Calculated properties

crystal	symmetry	method	phonon free energy at 50 K [meV atom⁻¹]	phonon free energy at 100 K [meV atom⁻¹]	phonon free energy at 200 K [meV atom⁻¹]	phonon free energy at 298 K [meV atom⁻¹]	phonon free energy at 600 K [meV atom⁻¹]	phonon free energy at 1000 K [meV atom⁻¹]
Zn4Ta2O9	P-3c1	r2SCAN meta-GGA	62	60	49	31	-63	-242
BaAg2SiSeS3	Cm	r2SCAN meta-GGA	32	25	1	-34	-182	-437
LaMg2ZnP3	P63/mmc	r2SCAN meta-GGA	39	36	20	-5	-125	-342
SrTiSi2O7	Cmcm	r2SCAN meta-GGA	86	85	76	62	-16	-170
SrCa2WN4	Pmn21	r2SCAN meta-GGA	64	61	50	31	-63	-244
rhombohedral perovskite LaCuO3	-	r2SCAN meta-GGA	56	54	44	25	-71	-255
half-Heusler TbNiSb	-	r2SCAN meta-GGA	25	21	-1	-34	-179	-431
Zr2TeS3	C2/m	r2SCAN+rVV10	35	32	14	-14	-141	-369